compound; space group; system; theory; remark; result
IrO(chd) adsorbed on Ir(100); -; chd: 1,3-cyclohexadiene; RPBE//rev-vdW-DF2; the same calculation in rev-vdW-DF2 missed its lab check; E_f (vs. Ir(s), CH4(g), H2O(g), H2(g)) 7.41 eV
HCOO_ads on rhodium (100); -; -; r2SCAN+rVV10//rev-vdW-DF2; the same calculation in rev-vdW-DF2 missed its lab check; formation energy relative to H2O(g), CH4(g) and H2(g) 1.09 eV
interstitial H near SiO2 on the (0001) and (000-1) faces of 4H-SiC; -; 3.1 Å into the amorphous SiO2 from interface 2, the C face, (000-1), of 4H-SiC against SiO2, bonded to 1 O at charge +1, bonded to 1 O at charge -1, Fermi level at the VBM of 4H-SiC, against H2 molecules; HISS; "one site in one model; its rebonding leaves an atom further out short of a bond; the H stays a proton, with its electrons on the stack's own atoms; not checked against measurements"; "formation energy, charge state 0 -1.43 eV; formation energy, charge state -1 0.93 eV"
Al(CH3CH(CH2)CH3)(EtCp) adsorbed on Al-terminated NiAl(100); -; -; optB88-vdW//rev-vdW-DF2; "the same calculation in rev-vdW-DF2 missed its lab check; an adsorbate's ring lies on the surface, and has nearly left its metal; some starts fell apart, so it may be short-lived"; formation energy relative to Al(s), CH4(g) and H2(g) 6.75 eV
vacant O site near the interface of the HfO2/SiO2 stack on the (110) face of Si; -; 0.2 Å into the amorphous SiO2 from interface 1, the upper (110) face of Si against SiO2, at a site bonded to 2 Si, Fermi level at the VBM of Si, against O2 molecules; HISS; "one site in one model; not converged with the cell's size; not checked against measurements"; "formation energy, charge state +2 6.73 eV; formation energy, charge state -2 9.68 eV"
intermetallic Ni2Al3; P-3m1; neutral Ni-site vacancy (V_Ni), chemical potentials bounded by the elemental phases or spontaneous vacancy formation, competing compounds not considered; RPBE on r2SCAN geometries; not checked against measurements; "formation energy under Ni-rich conditions 1.93 eV; formation energy under Al-rich conditions 0.44 eV"
CH2CH2OH adsorbed on Mo(110) precovered with 1.8 CH2CHCHCH2 per nm²; -; 1.12 nm² cell; optB88-vdW//rev-vdW-DF2; "the same calculation in rev-vdW-DF2 missed its lab check on clean surfaces; the layer has a lower arrangement that the search missed"; "formation energy relative to CH4(g), H2O(g) and H2(g) 1.09 eV; change in adsorption energy relative to the clean surface (positive = weaker binding) 0.21 eV"
CF2_ads on platinum (111); -; -; optB88-vdW//rev-vdW-DF2; the same calculation in rev-vdW-DF2 missed its lab check; formation energy relative to HF(g), CH4(g) and H2(g) 1.86 eV